Computed values

At the PBEsol+U level, Y3Ni2O6 (space group I4/mmm) shows a density of states N(E) averaged over approximately EF ± 0.4 eV of 0.177 states/eV per atom. At the rVV10 level, Ti2NbMo3 (space group Pm) shows a density of states N(E) averaged over approximately EF ± 0.4 eV of 0.932 states/eV per atom.